Simulation summary

PBEsol predicts that monoclinic K2TeS3 (potassium thiotellurite) (P2_1/c, No. 14) has an E_f of -0.74 eV atom⁻¹.
r2SCAN predicts that orthorhombic TaNb3C2 (Pmn2_1, No. 31) has an E_f of -0.66 eV atom⁻¹.